Calculated properties

Within rev-vdW-DF2, the reaction SiBr3N(CH3)2* → SiBr2N(CH3)2* + Br* on Mo/Si-terminated tetragonal MoSi2(110) (remark: further bonds break past the saddle) is found to have a Si-Br distance in the transition state (breaking bond) of 3.75 Å, a magnitude of the transition state's imaginary frequency (rigid slab) of 16 cm-1, a net Bader charge on the adsorbate in the transition state of -0.90 e and a zero-point correction to the forward barrier of 0.02 eV.
SiBrCH₃* dissociation to SiCH₃* + Br* at the (110) surface of molybdenum was studied in rev-vdW-DF2 (remark: the saddle is mainly another motion than the bond's breaking), where its Si-Br distance in the transition state (breaking bond) equals 2.29 Å, its magnitude of the transition state's imaginary frequency (rigid slab) equals 15 cm-1, its net Bader charge on the adsorbate in the transition state equals -0.41 e and its zero-point correction to the forward barrier equals 0.00 eV.
Br loss from SiH₂Br* to give SiH₂* and Br* on the Si-terminated (210) facet of HfSi (axis convention b < c < a) was studied in rev-vdW-DF2, where its Si-Br distance in the transition state (breaking bond) equals 2.90 Å, its magnitude of the transition state's imaginary frequency (rigid slab) equals 103 cm-1, its net Bader charge on the adsorbate in the transition state equals -0.82 e and its zero-point correction to the forward barrier equals -0.01 eV.